{"compound": "Ba2ZrTiO6", "space_group": "Fm-3m", "system": "element: O, temperature: 1200, vacancies: 2", "method": "PET-MAD, by classical dynamics", "remark": "an upper limit", "log10 O self-diffusivity (or upper limit) in MD simulations with a universal machine-learned force field at T = 1200 K and 2% O-site vacancy concentration [cm²/s]": -7.49, "log₁₀ O-ion conductivity (or upper bound) at 1200 K with 2% O vacancies from MD with a universal interatomic potential [S/cm]": -2.02}
{"compound": "BaNiO2", "space_group": "Cmcm", "system": "element: O, temperature: 1200, vacancies: 2", "method": "PET-MAD, by classical dynamics", "remark": "an upper limit", "log10 O self-diffusivity (or upper limit) in MD simulations with a universal machine-learned force field at T = 1200 K and 2% O-site vacancy concentration [cm²/s]": -8.11, "log₁₀ O-ion conductivity (or upper bound) at 1200 K with 2% O vacancies from MD with a universal interatomic potential [S/cm]": -2.85}
{"compound": "LaBi3O6", "space_group": "P2/c", "system": "element: O, temperature: 1200, vacancies: 2", "method": "PET-MAD, by classical dynamics", "log10 O self-diffusivity (or upper limit) in MD simulations with a universal machine-learned force field at T = 1200 K and 2% O-site vacancy concentration [cm²/s]": -5.05, "log₁₀ O-ion conductivity (or upper bound) at 1200 K with 2% O vacancies from MD with a universal interatomic potential [S/cm]": 0.39, "activation energy for O diffusion with 2% O vacancies from MD with a universal potential [eV]": 0.45}
{"compound": "Ba3La4O9", "space_group": "R3", "system": "element: O, temperature: 1200, vacancies: 2", "method": "PET-MAD, by classical dynamics", "remark": "an upper limit", "log10 O self-diffusivity (or upper limit) in MD simulations with a universal machine-learned force field at T = 1200 K and 2% O-site vacancy concentration [cm²/s]": -6.13, "log₁₀ O-ion conductivity (or upper bound) at 1200 K with 2% O vacancies from MD with a universal interatomic potential [S/cm]": -0.73}